compound; symmetry; system; method; remark; result
Ta2W3; No. 123; -; optB88-vdW; doubtful: it includes the strain energy of another functional's geometry; formation energy -0.10 eV atom⁻¹
RbScO2; No. 122; (110) face, 8.4 Å film; PBEsol; -; surface energy σ 0.99 J m-2
GaAlBAs3; No. 6; Si_As center (site 6 of 6), 1 in 24; OFR2; -; "calculated largest energy gap near the Fermi level 0.502 eV; calculated HOMO-LUMO gap 0.000 eV"
rhombohedral BiAlO3; R3c; -; DD-r2SCANH; -; "calculated largest energy gap near the Fermi level 4.861 eV; calculated HOMO-LUMO gap 4.861 eV"